{"compound": "Lu7RhGe4O20", "space_group": "P1, #1", "system": "(10-1) facet", "method": "DFT (r2SCAN)", "surface energy [J m-2]": 1.1}
{"compound": "Zn4Ta2O9", "space_group": "Pbcn", "system": "(100) surface", "method": "DFT (r2SCAN)", "surface energy [J m-2]": 0.9}
{"compound": "La22YThOTe46", "space_group": "P1, #1", "method": "DFT (r2SCAN)", "density [g cm⁻³]": 6.61, "decomposition energy ΔEd (compound minus competing phases) [meV per atom]": 48, "cohesion energy [eV/atom]": 4.51, "DOS at EF [per eV per atom]": 0.09}
{"compound": "NiMnF8", "space_group": "P21212, #18", "method": "r2SCAN+rVV10", "maximum local magnetic moment [μB]": 2.27, "volume magnetization μ0M [T]": 0.00, "energy advantage of parallel spin alignment over the best alternative arrangement [meV per magnetic atom]": -2.8}
{"compound": "Ca5La6PdGa18O6S36", "space_group": "P1", "method": "hybrid DFT (HSE06)", "calculated smallest direct band-gap energy Eg,dir [eV]": 2.46, "calculated Eg^SOC [eV]": 2.45, "density [g cm⁻³]": 3.82, "decomposition energy ΔEd (compound minus competing phases) [meV per atom]": 12}
{"compound": "Y2Hf2Mo7O28", "space_group": "C2/c, #15", "method": "hybrid DFT (HSE06)", "calculated smallest direct band-gap energy Eg,dir [eV]": 4.73}
{"compound": "Zn2Be8Se7S3", "space_group": "P1", "system": "(321) surface", "method": "r2SCAN+rVV10", "surface energy [J m-2]": 0.7}
{"compound": "MgPt3In5Te", "space_group": "Fmm2, #42", "method": "DFT (PBEsol)", "shear modulus μ [GPa]": 37, "elastic modulus (E) [GPa]": 99}
{"compound": "Cd2GeI4Cl2", "space_group": "P-3m1, #164", "method": "r2SCAN+rVV10", "average volume per atom [Å³ per atom]": 32}
{"compound": "Ba2U2O7", "space_group": "Fd-3m", "method": "DFT (r2SCAN)", "average volume per atom [Å³ per atom]": 17}
{"compound": "Cu6Ni2O7", "space_group": "Fm-3m, #225", "method": "DFT (r2SCAN)", "maximum local magnetic moment [μB]": 1.59, "volume magnetization μ0M [T]": 0.28, "abs(P(EF)) [%]": 57}
{"compound": "Ni2Pt9CuZn3Al", "space_group": "Pmmm, #47", "method": "DFT (r2SCAN)", "formation energy from the elements [eV/atom]": -0.5}
{"compound": "PbIn16Se7S16", "space_group": "Cm, #8", "system": "(100) facet", "method": "DFT (r2SCAN)", "remark": "perhaps lowered by a distortion", "surface energy [J m-2]": 0.3}
{"compound": "Y6Ge2SiS14", "space_group": "P3, #143", "system": "point defect H(i)", "method": "r2SCAN, against HSE06's band edges", "donor ionization energy ΔED from the conduction band edge [eV]": 1.05, "acceptor level position above Ev [eV]": 0.93, "distance of the deepest charge transition level from the closer band edge [eV]": 0.93, "formation energy of interstitial H⁺ with the Fermi level at the valence band maximum [eV]": 0.51}
{"compound": "MgZrTa2O8", "space_group": "C2/c", "method": "DFT (r2SCAN)", "compression modulus [GPa]": 126}
{"compound": "GaIr2O6", "space_group": "P42/mnm, #136", "system": "(210) facet", "method": "DFT (r2SCAN)", "surface energy [J m-2]": 1.9}
{"compound": "ZnIn2SnN4", "space_group": "I-4", "system": "O on N's site", "method": "the study of a defect (r2SCAN+rVV10, against HSE06's band edges)", "defect formation enthalpy at mid-gap EF under the growth conditions most favourable to the defect [eV]": -0.66}
{"compound": "NiPt2SnSb2", "space_group": "P63/mmc, #194", "method": "DFT (r2SCAN)", "density [g cm⁻³]": 11.58, "decomposition energy ΔEd (compound minus competing phases) [meV per atom]": 23, "cohesion energy [eV/atom]": 4.51, "DOS at EF [per eV per atom]": 0.45}
{"compound": "LaIrSi3", "space_group": "I4mm, #107", "method": "DFT (r2SCAN)", "formation energy from the elements [eV/atom]": -0.9}
{"compound": "Pt2BP7F24", "space_group": "R3m, #160", "method": "G0W0 with spin-orbit coupling", "calculated bandgap [eV]": 6.0}
{"compound": "Sc23SnSe24S24", "space_group": "P-1, #2", "method": "DFT (r2SCAN)", "magnetization M [Bohr magnetons per atom]": 0.0}
{"compound": "MnSi", "space_group": "Pnma", "system": "(101) surface", "method": "DFT (r2SCAN)", "vacuum work function [eV]": 4.8}
{"compound": "BeAl2GeN4", "space_group": "Pc, #7", "method": "G0W0@r2SCAN (with r2SCAN's spin-orbit coupling added)", "calculated direct bandgap Eg,dir (G0W0 with SOC) [eV]": 5.93, "calculated ΔEg (direct minus fundamental, SOC-corrected G0W0) [eV]": 0.00}
{"compound": "NiNb2O6 (nickel(II) niobate)", "space_group": "P42/mnm, #136", "method": "DFT (r2SCAN)", "formation energy from the elements [eV/atom]": -2.5}
{"compound": "double perovskite Sr2GdRuO6", "method": "DFT (r2SCAN)", "magnetization M [Bohr magnetons per atom]": 0.0}
{"compound": "Cs3C14", "space_group": "C2/m, #12", "method": "r2SCAN+rVV10", "decomposition energy ΔEd (compound minus competing phases) [meV per atom]": 37, "DOS at EF [per eV per atom]": 0.24}
{"compound": "Ca3SnS4", "space_group": "I4132, #214", "method": "r2SCAN+rVV10", "formation energy from the elements [eV/atom]": -2.0}
{"compound": "cubic lead(II) zirconate", "system": "(100) facet", "method": "DFT (r2SCAN)", "ionisation energy [eV]": 5.5}
{"compound": "La3Mg3Ni2Ag", "space_group": "P-62m, #189", "method": "DFT (PBEsol)", "magnetization M [Bohr magnetons per atom]": 0.0}
{"compound": "Ni7CuSi16", "space_group": "Fm-3m, #225", "system": "(331) facet, no spin", "method": "DFT (r2SCAN)", "surface energy [J m-2]": 1.2}
{"compound": "Sr3LaAlNb4SiO14", "space_group": "P21, #4", "system": "point defect H(i)", "method": "the study of a defect (r2SCAN, against HSE06's band edges)", "defect formation enthalpy at mid-gap EF under the growth conditions most favourable to the defect [eV]": 0.27}
{"compound": "Ca2WO5", "space_group": "P21/c, #14", "method": "hybrid DFT (HSE06)", "calculated smallest direct band-gap energy Eg,dir [eV]": 4.24, "calculated Eg^SOC [eV]": 4.18}